Simulation summary

amorphous SiO2 with 4.1×10¹⁴ OH/cm², reaction O-H* + AlEt3 → O-AlEt2* + C2H6 (AlEt3 = triethylaluminium) at a full inhibitor layer of (dimethylamino)trimethylsilane (bound by SiMe3(NMe2) + H* → SiC3H9* + C2H7N; 2.8 per nm²), 1.45 nm² cell, gas at 10 Pa by transition-state theory on rev-vdW-DF2//r2SCAN+rVV10 (remark: not checked against measurements; one patch of a glass that a learned potential made; the slab has a lower form; with estimated vibrations) => Arrhenius activation energy of the reaction from the adsorbed state (250 °C) 1.69 eV, log10 of the rate constant of the reaction from the adsorbed state in s⁻¹ (250 °C) -6.4, log10 of the reverse rate constant in s⁻¹ (250 °C) -18.4, log10 of the reaction probability per collision (250 °C) -19.3
bare W(110), reaction Ru(EtCp)(dmpd) → Ru(dmpd)* + EtCp* (Ru(EtCp)(dmpd) = (2,4-dimethylpentadienyl)(ethylcyclopentadienyl)ruthenium), 1.13 nm² cell, gas at 10 Pa by transition-state theory on optB88-vdW//r2SCAN+rVV10 (remark: r2SCAN+rVV10 missed its lab check on sticking probabilities; a higher saddle may lie on the way; crowded by its periodic images; the adsorbed molecule has a nearly broken bond; the saddle may be that of another motion) => Arrhenius activation energy of the reaction from the adsorbed state (250 °C) 0.95 eV, log10 of the rate constant of the reaction from the adsorbed state in s⁻¹ (250 °C) 5.3
amorphous Si3N4, surface groups: 4.3 NH2/nm² + 4.3 NH/nm², reaction RuO4 → RuO4* (in which the surface's Si-N bond parts), 1.16 nm² cell, gas at 10 Pa by transition-state theory on optB88-vdW//r2SCAN+rVV10 (remark: r2SCAN+rVV10 missed its lab check on sticking probabilities; an electron probably moves on adsorption; an unconfirmed saddle; its edge-sharing tetrahedra may be unusually reactive; its electronic state is in doubt; one patch of a glass that a learned potential made; the slab has a lower form; with estimated vibrations) => Arrhenius activation energy of the reaction from the adsorbed state (250 °C) 1.10 eV, log10 of the rate constant of the reaction from the adsorbed state in s⁻¹ (250 °C) 3.1
amorphous Al2O3 with 7.2×10¹⁴ OH/cm², reaction O-H* + MoO2Br2 → O-MoO2Br* + HBr at a full inhibitor layer of (dimethylamino)trimethylsilane (bound by SiMe3(NMe2) + H* → SiC3H9* + C2H7N; 2.7 per nm²), less one molecule per cell,, 1.11 nm² cell, gas at 10 Pa by transition-state theory on r2SCAN+rVV10 (remark: not checked against measurements; one patch of a glass that a learned potential made; the slab has a lower form; with estimated vibrations) => Arrhenius activation energy of the reaction from the adsorbed state (400 °C) 0.67 eV, log10 of the prefactor of the reaction from the adsorbed state in s⁻¹ (400 °C) 13.2, log10 of the rate constant of the reaction from the adsorbed state in s⁻¹ (400 °C) 8.2, log10 of the reverse rate constant in s⁻¹ (400 °C) 12.5, Arrhenius activation energy of desorption of the gaseous product (400 °C) 0.32 eV, log10 of the prefactor of desorption of the gaseous product in s⁻¹ (400 °C) 14.8
amorphous HfO2 with 6.7 OH per nm², reaction O-H* + Hf(NMe2)4 → O-Hf(NMe2)3* + HNMe2 (Hf(NMe2)4 = tetrakis(dimethylamido)hafnium) at a full inhibitor layer of 2,2,6,6-tetramethyl-3,5-heptanedione (enol) (bound by Hthd + OH* → C11H19O2* + H2O; 1.7 per nm²), 1.19 nm² cell, gas at 10 Pa by transition-state theory on ωB97M-V//r2SCAN+rVV10 (remark: not checked against measurements; a surface atom is drawn up, over an unknown barrier; an unconfirmed saddle; one patch of a glass that a learned potential made; with estimated vibrations) => Arrhenius activation energy of the reaction from the adsorbed state (250 °C) 1.77 eV, log10 of the rate constant of the reaction from the adsorbed state in s⁻¹ (250 °C) -7.2, log10 of the reverse rate constant in s⁻¹ (250 °C) 7.8, log10 of the reaction probability per collision (250 °C) -20.1
pristine Ru(0001), reaction Hf(NMe2)4 → C8H23HfN4* + H* (by C-H scission; Hf(NMe2)4 = tetrakis(dimethylamido)hafnium) at a full inhibitor layer of benzenethiol (bound by PhSH → C6H5* + S* + ½ H2; 1.9 per nm²), less one molecule per cell,, 1.57 nm² cell, gas at 10 Pa by transition-state theory on rev-vdW-DF2//r2SCAN+rVV10 (remark: not checked against measurements; with estimated vibrations) => Arrhenius activation energy of the reaction from the adsorbed state (250 °C) 0.48 eV, log10 of the rate constant of the reaction from the adsorbed state in s⁻¹ (250 °C) 8.5, log10 of the reverse rate constant in s⁻¹ (250 °C) 4.4, log10 of the reaction probability per collision (250 °C) -1.5
pristine TiN(100), reaction benzaldehyde → C7H5O* + H* (by C-H scission, on the surface's metal atoms), 1.16 nm² cell, gas at 10 Pa by transition-state theory on r2SCAN+rVV10 (remark: this method missed its lab check on sticking probabilities) => Arrhenius activation energy of the reaction from the adsorbed state (250 °C) 1.83 eV, log10 of the prefactor of the reaction from the adsorbed state in s⁻¹ (250 °C) 13.6, log10 of the rate constant of the reaction from the adsorbed state in s⁻¹ (250 °C) -4.0, log10 of the reaction probability per collision (250 °C) -1.2
pristine Cu(111), reaction Ru(EtCp)2 → C14H17Ru* + H* (by C-H scission; Ru(EtCp)2 = bis(ethylcyclopentadienyl)ruthenium) at a full inhibitor layer of 1-hexyne (bound by BuCCH → C6H9* + ½ H2; 6.1 per nm²), 1.48 nm² cell, gas at 10 Pa by transition-state theory on rev-vdW-DF2//r2SCAN+rVV10 (remark: not checked against measurements; a surface atom is drawn up, over an unknown barrier; from a constrained structure, not a true saddle; with estimated vibrations) => Arrhenius activation energy of the reaction from the adsorbed state (250 °C) 4.28 eV, log10 of the rate constant of the reaction from the adsorbed state in s⁻¹ (250 °C) -27.3, log10 of the reaction probability per collision (250 °C) -43.2